DFT results

MACE-MPA-0 (machine-learned potential) gives WMo7Ir5Pt3 (No. 6) (+1% [001] uniaxial strain) a strain energy E_s of 1.699 meV per atom and a uniaxial stress (tension positive) of 3.603 GPa. DFT (PBE) gives an atomically thin sheet of AlPN2 (biaxial strain ε_∥ = +1.6%) a strain energy E_s of 8.262 meV per atom and an average in-plane stress (tensile positive) of 4.576 N/m. rigid-ion Morse (force field) gives Ba2TiSnO6 (No. 123) (-3% biaxial (110) strain at constant perpendicular cell length) a strain energy E_s of 31.66 meV per atom and a mean in-plane stress σ_∥ (positive = tensile) of -13.56 GPa. SevenNet-0 (machine-learned potential) gives YZnGaO4 (No. 160) (+1.6% biaxial (10-10) strain at constant perpendicular cell length) a strain energy E_s of 6.511 meV per atom and a mean in-plane stress σ_∥ (positive = tensile) of 4.907 GPa. DFT (LDA) gives Pb4SnS2Te3 (No. 12) (+0.5% isotropic strain within the (001) plane) a strain energy E_s of 0.536 meV per atom and a mean in-plane stress σ_∥ (positive = tensile) of 0.557 GPa. SevenNet-0 (machine-learned potential) gives CoAg (No. 187) (-2.4% [11-20] uniaxial strain) a strain energy E_s of 4.545 meV per atom and a uniaxial stress (tension positive) of -4.448 GPa. DFT (PBE) gives In4Al2P3Sb3 (No. 156) (+1.5% [0001] uniaxial strain) a strain energy E_s of 1.795 meV per atom and a uniaxial stress (tension positive) of 1.311 GPa. DFT (PBEsol) predicts that Cd3Hg3S4Se2 (No. 8) (under uniaxial strain of +1.6% in the [100] direction, other dimensions fixed) has a strain energy E_s of 1.603 meV per atom and a uniaxial stress (tension positive) of 1.254 GPa. DFT (PBEsol) predicts that tetragonal SrC2 (+1% [001] uniaxial strain) has a strain energy E_s of 0.936 meV per atom and a uniaxial stress (tension positive) of 1.779 GPa. PET-OMat-S (machine-learned potential) predicts that Si11C (No. 8) (+4.5% [010]/[001] shear strain) has a strain energy E_s of 6.416 meV per atom and a shear stress τ of 2.480 GPa. PBE+D3(BJ) gives In3GaSe3S (P3m1) (+1% biaxial strain in the (0001) plane, other dimensions held) a strain energy E_s of 1.529 meV per atom and a mean in-plane stress σ_∥ (positive = tensile) of 0.919 GPa. DFT (PBEsol) gives ScZnInO4 (No. 160) (+4.5% [0001]/[11-20] shear strain) a strain energy E_s of 4.117 meV per atom and a shear stress τ of 2.334 GPa. DFT (PBEsol) gives InGaNAs (No. 160) (+1% isotropic strain within the (11-20) plane) (remark: doubtful) a strain energy E_s of 1.046 meV per atom. MACE-MPA-0 (machine-learned potential) gives VO2(B) (No. 12) (+4.5% [010]/[100] shear strain) a strain energy E_s of 2.825 meV per atom and a shear stress τ of 1.690 GPa. PET-MAD-S 1.6 (machine-learned potential) gives Si2CGe (No. 25) (+6.75% [100]/[001] shear strain) a strain energy E_s of 23.14 meV per atom and a shear stress τ of 7.015 GPa. AM05 predicts that NbWO4 (No. 65) (+1.6% isotropic strain within the (001) plane) has a strain energy E_s of 10.05 meV per atom and a mean in-plane stress σ_∥ (positive = tensile) of 8.705 GPa. PET-OMat-S (machine-learned potential) gives pyrite-type ZnSe2 (No. 205) (under uniaxial strain of -3% in the [110] direction, other dimensions fixed) a strain energy E_s of 6.108 meV per atom and a uniaxial stress (tension positive) of -3.146 GPa. DFT (PBE) predicts that CdZnO2 (No. 8) (+1.5% biaxial (001) strain at constant perpendicular cell length) (remark: doubtful) has a strain energy E_s of 4.067 meV per atom. DFT (PBEsol) predicts that Cd3HgTe4 (No. 8) (-1.5% biaxial (010) strain at constant perpendicular cell length) has a strain energy E_s of 5.093 meV per atom and a mean in-plane stress σ_∥ (positive = tensile) of -1.488 GPa. SevenNet-0 (machine-learned potential) predicts that Hf2V (No. 164) (-1% isotropic strain within the (0001) plane) (remark: doubtful: it relaxed to a cell whose proportions differ from the given one's by over 8%) has a strain energy E_s of 2.450 meV per atom and a mean in-plane stress σ_∥ (positive = tensile) of -2.055 GPa. DFT (PBE) predicts that CaMgPt6O8 (No. 200) (+1% isotropic strain within the (110) plane) has a strain energy E_s of 1.206 meV per atom and a mean in-plane stress σ_∥ (positive = tensile) of 1.600 GPa. optB88-vdW gives 3R-MoSSe (R3m) (-3% biaxial strain in the (0001) plane, other dimensions held) a strain energy E_s of 28.28 meV per atom and a mean in-plane stress σ_∥ (positive = tensile) of -8.090 GPa. PET-OMAD-S (machine-learned potential) gives CaYAl8 (No. 65) (+2.4% [010] uniaxial strain) a strain energy E_s of 2.306 meV per atom and a uniaxial stress (tension positive) of 1.487 GPa. DFT (PBE) gives HfTiO4 (No. 4) (+0.5% [100] uniaxial strain) a strain energy E_s of 0.153 meV per atom and a uniaxial stress (tension positive) of 1.159 GPa. DFT (PBEsol) gives Ti6GaAs (P-6m2) (+2% biaxial strain in the (0001) plane, other dimensions held) (remark: doubtful) a strain energy E_s of 9.430 meV per atom. PW91 predicts that Al3P2As (P3m1) (-3.6% biaxial strain in the (0001) plane, other dimensions held) has a strain energy E_s of 36.62 meV per atom and a mean in-plane stress σ_∥ (positive = tensile) of -8.076 GPa. MACE-MPA-0 (machine-learned potential) gives Sc2TaNbO8 (No. 3) (-2.4% [100] uniaxial strain) a strain energy E_s of 3.253 meV per atom and a uniaxial stress (tension positive) of -3.554 GPa. PET-OMAD-S (machine-learned potential) gives Ni3S2 (R32) (-1.6% uniaxial strain along [11-20]) a strain energy E_s of 1.589 meV per atom and a uniaxial stress (tension positive) of -2.495 GPa. EAM (force field) predicts that Co3Pt2Ni3 (No. 6) (+4.5% [010] uniaxial strain) has a strain energy E_s of 9.367 meV per atom and a uniaxial stress (tension positive) of 5.106 GPa. DFT (PBEsol) predicts that GaAl5N3P3 (Cm) (+0.5% biaxial strain in the (001) plane) has a strain energy E_s of 0.375 meV per atom and a mean in-plane stress σ_∥ (positive = tensile) of 0.866 GPa. DFT (PBE) predicts that GeSi2O6 (No. 5) (-2.4% [001] uniaxial strain) has a strain energy E_s of 2.330 meV per atom and a uniaxial stress (tension positive) of -2.071 GPa. PET-OMat-S+D3(BJ) (machine-learned potential) gives BaAg2GeS4 (No. 121) (+1% isotropic strain within the (001) plane) a strain energy E_s of 1.348 meV per atom and a mean in-plane stress σ_∥ (positive = tensile) of 0.935 GPa.